VFeP [Pnma, no. 62]
functional: DFT (r2SCAN)
V/N: 11 Å3/atom

ordered Hf1.5Zr0.5MoGe2 [Amm2, no. 38]
functional: DFT (PBEsol)
V/N: 17 Å3/atom

Mg2Al2Se5 [P-3m1, no. 164]
functional: rev-vdW-DF2
V/N: 23 Å3/atom

Pd4Ni4Pt [I4/mmm]
functional: DFT (r2SCAN)
V/N: 13 Å3/atom

BaScAuSe3 [P21/m, no. 11]
functional: DFT (PBEsol)
V/N: 25 Å3/atom

TiZr4In [P2/m, no. 10]
functional: PET-OMat-S (machine-learned potential)
V/N: 22 Å3/atom

NiPtBi3 [P21/m, no. 11]
functional: SG4
V/N: 23 Å3/atom

LiCu2AgO4 [Pmm2, no. 25]
functional: DFT (PBEsol)
V/N: 11 Å3/atom